Relaxed structures from a DFT study of Si substituting for Ru at the coincidence interface of RuAl(110) with Ti(0001)

They can include metastable forms and reference structures, such as a clean host or a free molecule. Learned potentials proposed many of the starting structures, and made any amorphous part.

A periodic cell (Al60Ru59SiTi72), relaxed in r2SCAN with the first 38 atoms held:
192
Lattice="8.9482 4.2182 0 -2.9827 12.6547 0 -0.1492 -0.9537 22.2344" pbc="T T T"
Ti 2.856 1.254 19.24
Ti 2.778 13.701 19.25
Ti -0.05 1.439 19.283
Ti -1.22 3.969 19.327
Ti 4.975 8.47 19.323
Ti 6.72 10.925 19.283
Ti 3.974 11.203 19.319
Ti 5.659 13.474 19.33
Ti 6.041 5.853 19.366
Ti 3.259 6.085 19.406
Ti 0.498 6.358 19.377
Ti 2.273 8.807 19.404
Ti -0.477 9.043 19.405
Ti 7.348 3.346 19.546
Ti 4.458 3.516 19.536
Ti 1.592 3.727 19.467
Ti 1.17 11.446 19.471
Ti -1.696 11.624 19.53
Ru 5.856 7.551 21.419
Ru 5.816 11.782 21.43
Ru -0.094 3.385 21.458
Ru 2.894 3.369 21.535
Ru -0.136 7.584 21.454
Ru 2.866 7.565 21.456
Ru -0.166 11.747 21.544
Ru 2.815 11.728 21.479
Ru -0.139 -0.886 21.566
Ru 5.859 3.344 21.566
Al 1.38 1.241 21.705
Al 4.337 1.221 21.696
Al -1.605 5.46 21.748
Al 4.301 13.88 21.736
Al 4.407 5.44 21.793
Al 7.379 5.45 21.752
Al 1.424 5.458 21.792
Al -1.681 9.682 21.786
Al 1.304 9.677 21.804
Al 4.324 9.673 21.759
Ru 0.034 2.199 1.522
Ru 3.004 2.185 1.504
Al 1.532 4.299 1.514
Al 4.503 4.293 1.542
Al 7.475 4.291 1.55
Ru 0.027 6.396 1.54
Al -1.46 8.505 1.47
Al 1.514 8.51 1.508
Al 4.505 8.511 1.5
Al 7.484 8.514 1.494
Ru 5.989 10.616 1.533
Al -1.505 12.73 1.514
Al 1.512 12.726 1.502
Al 4.471 12.722 1.48
Ru 2.988 14.835 1.515
Ru 5.959 14.826 1.54
Ru 3.023 6.409 1.563
Ru 6.011 6.404 1.55
Ru 0.001 10.616 1.561
Ru 3 10.609 1.552
Ru 6.014 12.716 3.549
Ru 0.009 0.069 3.635
Ru 0.028 4.291 3.612
Ru 3.013 4.289 3.635
Ru 0.027 8.503 3.617
Ru 3.006 8.521 3.633
Ru 5.986 8.513 3.62
Ru -0.019 12.723 3.563
Ru 2.998 12.72 3.61
Al 1.513 2.186 3.65
Al 4.494 2.178 3.654
Ru 5.986 4.276 3.65
Al -1.461 6.39 3.668
Al 1.522 6.401 3.673
Al 4.506 6.401 3.676
Al 7.484 6.399 3.665
Al -1.484 10.611 3.675
Al 1.509 10.615 3.685
Al 4.489 10.616 3.678
Al 4.479 14.83 3.668
Al 1.379 12.725 5.555
Al 4.613 12.725 5.555
Al 1.516 4.293 5.723
Al -1.489 8.502 5.708
Al 1.523 8.525 5.74
Al 4.477 8.527 5.735
Al 7.502 8.508 5.71
Al -1.466 12.721 5.721
Ru 0.023 2.174 5.759
Ru 3.003 2.185 5.761
Al 4.515 4.277 5.754
Al 7.466 4.274 5.756
Ru 0.031 6.408 5.774
Ru 3.01 6.407 5.777
Ru 5.987 6.398 5.771
Ru 0.013 10.603 5.786
Ru 5.987 10.611 5.777
Ru 5.982 14.833 5.774
Ru 2.995 10.75 5.896
Ru 3 14.709 5.871
Si 2.974 12.755 7.533
Al 1.536 2.186 7.848
Ru 0.046 4.288 7.847
Ru 6.019 8.465 7.819
Ru 0.14 12.713 7.845
Ru 5.85 12.714 7.845
Ru 0.073 0.082 7.87
Al 4.428 2.282 7.87
Ru 3.003 4.329 7.868
Ru 6.002 4.277 7.914
Al -1.487 6.374 7.883
Al 1.509 6.407 7.9
Al 4.502 6.393 7.885
Al 7.507 6.375 7.859
Ru -0.042 8.473 7.855
Ru 2.989 8.512 7.886
Al 1.438 10.508 7.929
Al 4.542 10.512 7.909
Al -1.481 10.604 7.892
Al 4.558 14.929 7.885
Al 4.596 8.455 9.83
Al 7.529 8.467 9.835
Al 1.57 4.286 9.89
Al 4.484 4.306 9.924
Al 7.51 4.281 9.923
Al -1.539 8.484 9.854
Al 1.45 8.456 9.885
Al -1.479 12.707 9.88
Al 1.459 12.706 9.904
Al 4.381 12.692 9.86
Ru 0.059 2.185 10.068
Ru 3.008 2.168 10.053
Ru 6.037 6.397 10.1
Ru 5.966 10.592 10.142
Ru 2.965 14.795 10.068
Ru 5.932 14.771 10.122
Ru 0 6.349 10.188
Ru 3.03 6.455 10.17
Ru 2.992 10.53 10.208
Ru 0.005 10.594 10.187
Ti 4.398 2.029 12.104
Ti 1.515 2.203 12.096
Ti 7.58 6.569 12.111
Ti 4.301 14.489 12.146
Ti 4.719 6.764 12.192
Ti 6.374 9.17 12.217
Ti 3.619 9.411 12.193
Ti 5.413 11.88 12.243
Ti 2.653 12.146 12.247
Ti 0.221 4.735 12.274
Ti 1.922 7.014 12.343
Ti -0.806 7.323 12.31
Ti 0.921 9.778 12.337
Ti -1.837 10.033 12.269
Ti -0.152 12.367 12.301
Ti -0.031 -0.106 12.36
Ti 6.004 4.288 12.369
Ti 3.101 4.512 12.374
Ti 2.893 1.312 14.515
Ti 0.061 1.527 14.538
Ti 5.552 13.469 14.532
Ti 2.749 13.726 14.502
Ti 7.392 3.379 14.636
Ti 4.538 3.6 14.643
Ti 1.68 3.822 14.619
Ti -1.144 4.033 14.58
Ti 6.183 5.943 14.565
Ti 3.372 6.153 14.634
Ti 0.547 6.363 14.647
Ti 5.006 8.473 14.588
Ti 2.218 8.713 14.625
Ti -0.589 8.964 14.593
Ti 6.689 10.832 14.588
Ti 3.883 11.071 14.55
Ti 1.097 11.365 14.631
Ti -1.693 11.591 14.637
Ti 4.339 1.964 16.979
Ti 1.473 2.188 16.992
Ti 7.588 6.618 16.991
Ti 4.804 6.868 17.023
Ti -0.785 7.393 17.022
Ti 6.476 9.255 17.017
Ti 3.68 9.51 16.998
Ti 0.887 9.744 17.044
Ti -1.913 9.954 17.037
Ti 5.332 11.851 16.974
Ti 2.523 12.058 17.015
Ti 4.21 14.403 17.004
Ti -0.128 -0.185 17.096
Ti 5.979 4.261 17.114
Ti 3.148 4.497 17.12
Ti 0.339 4.764 17.077
Ti 2.01 7.134 17.069
Ti -0.291 12.262 17.069

A slab (Al60Ru59SiTi72, net moment 20 μB), relaxed in r2SCAN with the first 38 atoms held:
192
Lattice="8.9482 4.2182 0 -2.9827 12.6547 0 0 0 32.91" pbc="T T F"
Ti -0.05 1.439 13.501
Ti 7.728 8.187 13.545
Ti 4.975 8.47 13.54
Ti 6.72 10.925 13.5
Ti 3.974 11.203 13.536
Ti 5.659 13.474 13.548
Ti 2.778 13.701 13.467
Ti -0.127 13.909 13.457
Ti 6.041 5.853 13.583
Ti 3.259 6.085 13.623
Ti 0.498 6.358 13.594
Ti 2.273 8.807 13.621
Ti -0.477 9.043 13.622
Ti 1.592 3.727 13.684
Ti 1.17 11.446 13.688
Ti -1.696 11.624 13.747
Ti 4.458 3.516 13.753
Ti 4.365 16.001 13.763
Ru 5.856 7.551 15.637
Ru 5.816 11.782 15.647
Ru -0.094 3.385 15.675
Ru -0.136 7.584 15.672
Ru 2.866 7.565 15.673
Ru 2.815 11.728 15.696
Ru 5.859 3.344 15.783
Ru 2.894 3.369 15.753
Ru -0.166 11.747 15.761
Ru 5.826 15.987 15.783
Al 1.38 1.241 15.922
Al 1.354 13.876 15.913
Al 4.407 5.44 16.011
Al 7.379 5.45 15.969
Al 1.424 5.458 16.01
Al -1.681 9.682 16.003
Al 1.304 9.677 16.021
Al 4.324 9.673 15.977
Al 7.343 9.678 15.965
Al 4.301 13.88 15.953
Ti 1.515 2.211 6.513
Ti 7.643 6.649 6.511
Ti 4.828 6.879 6.529
Ti 2.021 7.125 6.535
Ti -0.787 7.366 6.514
Ti 6.491 9.222 6.526
Ti 3.68 9.454 6.523
Ti 0.879 9.7 6.536
Ti -1.931 9.94 6.521
Ti 5.336 11.818 6.498
Ti 2.508 12.051 6.509
Ti -0.308 12.277 6.539
Ti 4.187 14.399 6.514
Ti 1.354 14.637 6.521
Ti 5.997 4.294 6.556
Ti 3.181 4.54 6.56
Ti 0.364 4.778 6.55
Ti 5.828 16.715 6.557
Ti 6.707 10.841 8.741
Ti 3.888 11.076 8.738
Ti 5.564 13.432 8.744
Ti 2.744 13.662 8.738
Ti 0.076 1.47 8.753
Ti 4.549 3.584 8.814
Ti 1.737 3.803 8.801
Ti 6.202 5.917 8.766
Ti 3.379 6.154 8.787
Ti 0.57 6.389 8.778
Ti 7.865 8.25 8.779
Ti 5.05 8.491 8.781
Ti 2.237 8.728 8.796
Ti -0.574 8.969 8.777
Ti 1.072 11.312 8.78
Ti -1.746 11.538 8.807
Ti -0.087 13.894 8.751
Ti 4.378 15.998 8.816
Ti 1.462 2.199 11.225
Ti 7.578 6.621 11.223
Ti 4.793 6.869 11.242
Ti -0.788 7.392 11.222
Ti 6.478 9.263 11.24
Ti 3.678 9.511 11.231
Ti 5.326 11.849 11.19
Ti 2.502 12.053 11.225
Ti 4.212 14.398 11.23
Ti 1.351 14.632 11.217
Ti 5.973 4.26 11.319
Ti 3.151 4.506 11.322
Ti 0.346 4.778 11.286
Ti 2.004 7.139 11.266
Ti 0.887 9.742 11.262
Ti -1.914 9.948 11.251
Ti -0.303 12.253 11.272
Ti 5.828 16.686 11.3
Al 4.356 7.561 17.95
Al 7.342 7.563 17.95
Al 4.332 11.771 17.95
Ru -0.112 1.242 17.974
Al 1.373 3.344 17.972
Al 4.355 3.338 17.993
Ru -0.126 5.447 17.99
Ru 2.872 5.449 18.013
Ru 5.861 5.455 18
Al -1.634 7.555 17.953
Al 1.36 7.558 17.96
Ru -0.149 9.663 18.008
Ru 2.851 9.665 18
Ru 5.84 9.666 17.978
Al -1.625 11.778 17.993
Al 1.354 11.773 17.971
Ru -0.127 13.887 17.956
Ru 2.839 13.875 17.963
Ru 5.813 13.878 17.991
Al 4.348 15.994 17.998
Al 1.373 1.233 20.098
Ru -0.127 3.343 20.083
Ru 2.858 3.337 20.092
Ru 5.84 3.341 20.094
Al 1.361 5.448 20.115
Al 4.352 5.449 20.117
Al 7.346 5.452 20.108
Ru -0.135 7.548 20.075
Ru 2.856 7.557 20.075
Ru 5.842 7.557 20.075
Al -1.626 9.664 20.11
Al 1.352 9.662 20.109
Al 4.36 9.664 20.098
Al 7.323 9.667 20.113
Ru -0.126 11.782 20.088
Ru 2.85 11.771 20.083
Ru 5.83 11.775 20.076
Al 1.364 13.885 20.099
Al 4.322 13.882 20.093
Ru 5.839 15.995 20.092
Ru -0.115 1.235 22.213
Al 1.362 3.342 22.194
Al 4.35 3.343 22.197
Ru -0.136 5.449 22.223
Ru 2.846 5.45 22.218
Ru 5.841 5.452 22.211
Al -1.622 7.558 22.194
Al 1.352 7.558 22.189
Al 4.343 7.552 22.186
Al 7.327 7.558 22.19
Ru -0.131 9.666 22.21
Ru 2.873 9.664 22.187
Ru 5.832 9.663 22.23
Al -1.609 11.778 22.198
Al 1.362 11.777 22.2
Al 4.344 11.776 22.196
Ru -0.12 13.89 22.218
Ru 2.856 13.89 22.227
Ru 5.814 13.887 22.186
Al 4.352 16.002 22.198
Al -1.681 9.666 24.21
Al 1.42 9.669 24.211
Al 1.379 1.236 24.327
Ru -0.133 3.34 24.289
Ru 2.861 3.345 24.289
Ru 5.854 3.344 24.291
Al 1.347 5.447 24.33
Al 4.35 5.448 24.306
Al 7.329 5.455 24.304
Ru 2.835 7.548 24.293
Ru 5.822 7.559 24.287
Al 7.316 9.665 24.346
Ru 2.851 11.785 24.299
Ru 5.838 11.767 24.298
Al 1.376 13.89 24.342
Al 4.387 13.888 24.349
Ru 5.857 16.007 24.298
Ru -0.136 7.613 24.359
Al 4.301 9.666 24.352
Ru -0.123 11.723 24.363
Si -0.13 9.67 26.331
Ru -0.159 1.283 26.406
Al 1.363 3.341 26.394
Al 4.396 3.331 26.386
Ru -0.148 5.4 26.427
Ru 2.885 5.4 26.407
Ru 5.84 5.45 26.399
Al -1.669 7.426 26.391
Al 1.39 7.425 26.39
Al 4.289 7.558 26.377
Al 7.279 7.572 26.383
Ru 5.747 9.638 26.427
Ru 2.622 9.665 26.435
Al 4.346 11.779 26.384
Al -1.647 11.914 26.397
Al 1.412 11.909 26.394
Ru -0.107 13.938 26.424
Ru 2.941 13.916 26.425
Ru 6.071 13.889 26.434
Al 4.404 15.995 26.383

A slab (Al60Ru59SiTi72, net moment 22.2 μB), relaxed in r2SCAN with the first 38 atoms held:
192
Lattice="8.9482 4.2182 0 -2.9827 12.6547 0 0 0 32.91" pbc="T T F"
Ti -0.05 1.439 13.501
Ti 7.728 8.187 13.545
Ti 4.975 8.47 13.54
Ti 6.72 10.925 13.5
Ti 3.974 11.203 13.536
Ti 5.659 13.474 13.548
Ti 2.778 13.701 13.467
Ti -0.127 13.909 13.457
Ti 6.041 5.853 13.583
Ti 3.259 6.085 13.623
Ti 0.498 6.358 13.594
Ti 2.273 8.807 13.621
Ti -0.477 9.043 13.622
Ti 1.592 3.727 13.684
Ti 1.17 11.446 13.688
Ti -1.696 11.624 13.747
Ti 4.458 3.516 13.753
Ti 4.365 16.001 13.763
Ru 5.856 7.551 15.637
Ru 5.816 11.782 15.647
Ru -0.094 3.385 15.675
Ru -0.136 7.584 15.672
Ru 2.866 7.565 15.673
Ru 2.815 11.728 15.696
Ru 5.859 3.344 15.783
Ru 2.894 3.369 15.753
Ru -0.166 11.747 15.761
Ru 5.826 15.987 15.783
Al 1.38 1.241 15.922
Al 1.354 13.876 15.913
Al 4.407 5.44 16.011
Al 7.379 5.45 15.969
Al 1.424 5.458 16.01
Al -1.681 9.682 16.003
Al 1.304 9.677 16.021
Al 4.324 9.673 15.977
Al 7.343 9.678 15.965
Al 4.301 13.88 15.953
Ti 1.516 2.211 6.514
Ti 7.645 6.649 6.512
Ti 4.83 6.878 6.53
Ti 2.023 7.124 6.536
Ti -0.785 7.365 6.515
Ti 6.494 9.221 6.527
Ti 3.682 9.453 6.524
Ti 0.881 9.7 6.537
Ti -1.929 9.94 6.522
Ti 5.338 11.817 6.499
Ti 2.51 12.05 6.51
Ti -0.307 12.276 6.541
Ti 4.189 14.398 6.516
Ti 1.356 14.637 6.522
Ti 5.999 4.293 6.557
Ti 3.183 4.54 6.561
Ti 0.366 4.777 6.551
Ti 5.83 16.714 6.558
Ti 6.709 10.842 8.741
Ti 3.889 11.076 8.738
Ti 5.565 13.431 8.745
Ti 2.746 13.662 8.74
Ti 0.078 1.47 8.754
Ti 4.552 3.583 8.815
Ti 1.739 3.803 8.802
Ti 6.204 5.917 8.766
Ti 3.381 6.154 8.788
Ti 0.572 6.389 8.778
Ti 7.867 8.25 8.78
Ti 5.053 8.49 8.781
Ti 2.239 8.728 8.796
Ti -0.573 8.969 8.778
Ti 1.074 11.311 8.781
Ti -1.745 11.538 8.808
Ti -0.085 13.893 8.751
Ti 4.38 15.998 8.817
Ti 1.462 2.199 11.226
Ti 7.579 6.621 11.224
Ti 4.795 6.87 11.242
Ti -0.787 7.392 11.222
Ti 6.479 9.264 11.239
Ti 3.679 9.511 11.231
Ti 5.327 11.849 11.189
Ti 2.502 12.053 11.225
Ti 4.213 14.398 11.231
Ti 1.352 14.634 11.218
Ti 5.975 4.261 11.32
Ti 3.152 4.507 11.322
Ti 0.348 4.778 11.287
Ti 2.006 7.14 11.265
Ti 0.888 9.742 11.262
Ti -1.913 9.947 11.252
Ti -0.303 12.253 11.272
Ti 5.829 16.686 11.301
Al 4.365 7.56 17.94
Al 4.324 11.769 17.941
Ru -0.113 1.245 17.974
Al 1.372 3.341 17.974
Al 4.353 3.334 17.992
Ru -0.125 5.446 17.987
Ru 2.873 5.447 18.011
Ru 5.862 5.453 17.996
Al -1.63 7.554 17.953
Al 1.359 7.556 17.959
Al 7.342 7.563 17.957
Ru -0.149 9.662 18.011
Ru 2.85 9.662 17.999
Ru 5.84 9.667 17.979
Al -1.626 11.776 17.999
Al 1.355 11.77 17.981
Ru -0.126 13.877 17.958
Ru 2.841 13.874 17.963
Ru 5.813 13.877 17.992
Al 4.35 15.994 18
Al 1.37 1.228 20.089
Ru -0.125 3.344 20.091
Ru 2.856 3.335 20.092
Ru 5.839 3.335 20.094
Al 4.361 5.443 20.111
Al 1.358 5.45 20.114
Al 7.34 5.451 20.102
Ru -0.132 7.552 20.084
Ru 2.875 7.553 20.054
Ru 5.84 7.557 20.081
Al -1.626 9.658 20.118
Al 1.355 9.657 20.119
Al 4.348 9.662 20.103
Al 7.333 9.668 20.109
Ru -0.128 11.765 20.1
Ru 2.856 11.771 20.09
Ru 5.813 11.773 20.055
Al 1.36 13.877 20.089
Al 4.332 13.884 20.099
Ru 5.837 15.993 20.096
Al -1.672 7.554 22.128
Al 1.413 7.555 22.127
Ru -0.126 1.23 22.199
Al 1.363 3.341 22.202
Al 4.347 3.335 22.198
Ru 2.854 5.445 22.207
Ru 5.838 5.448 22.212
Al 4.326 7.554 22.21
Al 7.329 7.56 22.197
Ru 2.857 9.665 22.208
Ru 5.837 9.662 22.207
Al -1.619 11.769 22.206
Al 1.364 11.767 22.202
Al 4.369 11.773 22.214
Ru -0.126 13.881 22.197
Ru 2.855 13.881 22.209
Ru 5.835 13.884 22.207
Al 4.345 15.993 22.2
Ru -0.129 5.489 22.256
Ru -0.129 9.617 22.26
Al 1.364 1.228 24.284
Ru 2.873 3.289 24.315
Ru 5.838 3.337 24.299
Ru -0.129 3.359 24.311
Al 1.463 5.352 24.293
Al 4.33 5.436 24.314
Al 7.331 5.466 24.302
Ru 5.811 7.521 24.298
Ru 2.749 7.552 24.33
Al 7.231 9.571 24.289
Al 4.347 9.664 24.31
Al -1.722 9.759 24.294
Al 1.462 9.757 24.291
Ru -0.127 11.752 24.313
Ru 2.882 11.807 24.299
Ru 5.944 11.775 24.332
Al 1.363 13.864 24.3
Al 4.362 13.893 24.313
Ru 5.819 16.041 24.317
Si -0.13 7.558 24.49
Ru -0.127 5.833 26.19
Ru -0.131 9.278 26.193
Ru -0.087 1.224 26.406
Al 4.381 3.337 26.401
Al 1.32 3.438 26.38
Ru 2.916 5.419 26.433
Ru 5.882 5.471 26.405
Al 4.359 7.543 26.393
Al 7.371 7.636 26.374
Ru 5.795 9.649 26.423
Ru 2.897 9.677 26.423
Al -1.578 11.672 26.381
Al 1.322 11.691 26.376
Al 4.333 11.785 26.395
Ru -0.168 13.887 26.404
Ru 2.809 13.857 26.404
Ru 5.775 13.909 26.434
Al 4.311 15.992 26.402
Al 1.632 7.55 26.715
Al 7.06 11.779 26.718
